DFT results

crystal; space group; system; theory; remark; result; experimental value
rhombohedral TaBiBa₂O₆; -; Zr incorporated on the Ta sublattice (Zr_Ta), 1 of 4 replaced; DD-RSH-CAM; doubtful; "total spin moment per cell 0.250 μB; largest atomic spin magnetic moment 0.028 μB"; -
chalcopyrite GaCuS₂; -; Zr incorporated on the Cu sublattice (Zr_Cu), 1 of 8 replaced; DD-RSH-CAM; -; "computed largest eigenvalue gap in the neighborhood of the Fermi level 1.847 eV; computed E_LUMO − E_HOMO 0.000 eV; largest atomic spin magnetic moment 0.608 μB"; undoped GaCuS2 (chalcopyrite, I-42d): band gap 2.38 eV (298 K)
La2Zn4GaAl3; P-4m2; neutral Zn-on-La antisite, 30-atom cell; PBEsol; -; average DOS within approximately ±0.4 eV of the Fermi level 0.337 states/eV per atom; -
Ba₃SrSn₂Te₆ (barium strontium tin telluride); #1; -; HSE06; doubtful: the cells may differ in a second way, such as a distortion that only some of them made, so their differences needn't come from the stated change; V/N 40 A^3/atom; -
CoPtCuAl5; P4mm; -; r2SCAN+rVV10; doubtful: it includes the strain energy of another functional's geometry; formation energy -0.4 eV/atom; -
Ta₆GeSe₁₁; #189; near configuration; LDA; -; average DOS within approximately ±0.4 eV of the Fermi level 0.679 states/eV per atom; -
Cs₂K₃NaI₆ (cesium potassium sodium iodide); #8; -; r²SCAN; -; V/N 47 A^3/atom; -
AlGaSi2O6; P31m; -; vdW-DF2; -; mh* (harmonic average over directions) 0.695 m0; -